With DFT (r2SCAN), we obtain for an O atom (bonded to 1 In, 1 Ga and 2 Zn; 3.17 Å from the defect) at interstitial H (charge -1; as H on metal; nearest metals Zn at 1.6 Å, In at 2.1 Å, Zn at 2.8 Å, In at 3.0 Å and Ga at 3.3 Å) in a-InGaZnO₄ (remark: such values missed their lab check; a learned potential made the glass; usually not the lowest form at this charge) a ¹⁷O quadrupole coupling constant (C_Q) of 3.55 MHz and an EFG asymmetry parameter η of 0.56.

Calculations on the reaction [C2H3N3]* + Ru(tmm)(CO)3 → [C2H3N3]Ru(tmm)(CO)2* + CO (Ru(tmm)(CO)3 = tricarbonyl(trimethylenemethane)ruthenium) at a full inhibitor layer of 1,2,4-triazole (bound by triazole → C2H3N3*; 3.8 per nm²), less one molecule per cell, on bare Ru(0001) surface (at a gas pressure of 10 Pa, in a 1.57 nm² simulation cell) with transition-state theory on r²SCAN+rVV10 (remark: not checked against measurements; from a constrained structure, not a true saddle; other bonds change too; the rate leaves out the wait in a deeper state, so may be far too fast; the top may be a constrained point on the way into the layer; with estimated vibrations) yield a log10 of the site-normalised net rate (s⁻¹) at 150 °C, parallel reactions not considered of 4.2, a log10 of the site-normalised net rate (s⁻¹) at 250 °C, parallel reactions not considered of 4.2 and a log10 of the site-normalised net rate (s⁻¹) at 350 °C, parallel reactions not considered of 4.1.

Calculations on initially clean Ge(100)-p(2×2) with buckled dimers after adsorption of 4.7 Cl atoms per nm² (1.28 nm² surface cell) with HSE06//r²SCAN+rVV10 (remark: r2SCAN+rVV10 missed its lab check on level shifts) yield a vacuum level shift relative to the unmodified surface, referenced to the electrostatic potential deep in the slab of 1.28 eV.

With PBEsol on HSE06 geometries, we obtain for the P–F complex (P_Si–F_O) in α-quartz SiO₂ (space group P3₂21) (charge +1, spin 1/2, about C1 symmetry, nucleus: O with 1 P at 1.54 Å and 1 Si at 1.69 Å, 1.54 Å from the atom with the most spin) (remark: this charge is never the stable one) an a_iso(¹⁷O) of -41.5 MHz, an axial component of the ¹⁷O hyperfine tensor, (A∥ − A_iso)/2 of -19.3 MHz, a ¹⁷O nuclear quadrupole coupling e²Qq/h of -6.42 MHz and a site spin magnetisation (Voronoi-cell integration) of 0.109 electrons.

Calculations on a Cl atom (bonded to Si of the surface; one of 2 alike) of reacted ZrCl4 (split into Cl2Zr (on Si) and 2 × Cl (on Si)) on clean Si(100)-p(2×2) with buckled dimers (coverage 0.85 × 10¹⁴ cm⁻²) with HSE06 ΔSCF on r²SCAN+rVV10 geometries (remark: its lab check passed, but had no case like this; other products may be lower) yield a binding energy Eb of the chlorine 2p3/2 level with respect to the vacuum level of the surface without adsorbates (calibrated to one measured line) of 203.84 eV.

Calculations on Ni(C₂H₅)Cl(ads) → Ni(C₂H₄)Cl(ads) + H(ads) on NiAl(110) with mixed Al/Ni termination with harmonic transition-state theory on rev-vdW-DF2 (remark: this method missed its lab check on barriers; the barrier may be too low, as DFT didn't follow the whole path) yield a log₁₀ of the forward rate constant kf (s⁻¹) at 200 °C of 8.4, a log₁₀ of the forward rate constant kf (s⁻¹) at 300 °C of 9.2, a log₁₀ of the forward rate constant kf (s⁻¹) at 400 °C of 9.7 and a lg(k_rev/s⁻¹) at 300 °C, site-normalised, unit coverages of 7.1.

Calculations on the elementary step *Al(CH₃)₃I + *MoO₂I → *Al(CH₃)₂I + *MoO₂(CH₃)I on the Mo(321) surface with optB88-vdW//rev-vdW-DF2 (remark: the same calculation in rev-vdW-DF2 missed its lab check; only an estimate, as no saddle converged; further bonds break past the saddle) yield an activation energy relative to the separately adsorbed reactants of 1.23 eV.

With r²SCAN+rVV10, we obtain for a free-standing (001) film of 6 cation layers cut from polar orthorhombic (Pca21) HfO2 (polar axis c, with 2 × (O replaced by NH) on each face per 26 Å² cell, faces named by its polarization as cut) (remark: not checked against measurements; the film left that phase as it relaxed, and what it became depends on the search) an average bond length in cation layer 1 from the positive polar surface of 2.065 angstrom, an average bond length in cation layer 2 from the positive polar surface of 2.133 angstrom, an average bond length in cation layer 3 from the positive polar surface of 2.122 angstrom, an average bond length in cation layer 4 from the positive polar surface of 2.122 angstrom, an average bond length in cation layer 5 from the positive polar surface of 2.133 angstrom and an average bond length in cation layer 6 from the positive polar surface of 2.065 angstrom.

Calculations on solid Ti(C12H20N)(C7H7) (C12H20N has SMILES CC(C)(C)c1ccc(C(C)(C)C)[n-]1, C7H7 has SMILES C1=CC=C[CH-]C=C1) (molecular crystal, space group P21/c, 4 formula units per primitive cell, hypothetical packing copied from the Zr analogue) with r²SCAN-D4//rev-vdW-DF2 (remark: the same calculation in rev-vdW-DF2 missed its lab check on differences between like compounds) yield an electronic sublimation energy (no vibrational corrections) of 104.2 kJ/mol, a molar enthalpy of sublimation at T = 298 K, taken as the electronic sublimation energy minus 2RT of 99.2 kJ/mol and a van der Waals (D4) contribution to the static-lattice sublimation energy of 69.7 kJ/mol.

With rev-vdW-DF2//r²SCAN+rVV10, we obtain for the removal of one surface atom as AlF3(g) on initially bare amorphous Al2O3, after replacing 9.9 O per nm² by 2 F each (1.11 nm² cell) (remark: not checked against measurements; a rebuilt layer, which a real surface needn't reach; an upper bound; one patch of a glass that a learned potential made; the slab may be too thin) an E_removal (easiest site found, any ligands from the surface) of 2.85 eV.

Calculations on butanal adsorbed on β-Si3N4(0001) with 6.0 NH2 and 6.0 NH per nm² (coverage 0.67 per nm², reacted: C4H10NO (with NH2 from the surface, on Si)) with rev-vdW-DF2//r²SCAN+rVV10 (remark: not checked against measurements; other products may be lower) yield a reactive chemisorption energy, gas-phase reference (negative = exothermic) of -0.95 eV.

Calculations on Cl on O's site in amorphous In-Ga-Zn oxide (In:Ga:Zn = 3:2:1) (charge -1, as a chloride ion, with two electrons trapped near it, with Cl bonded to Zn at 2.25 Å, Ga at 2.35 Å, In at 2.68 Å) with DFT (r2SCAN) (remark: a learned potential made the glass) yield a maximum harmonic wavenumber ν̃_max of the defect atoms, host held fixed of 288 1/cm and a Bader charge of that Cl of -0.64 e.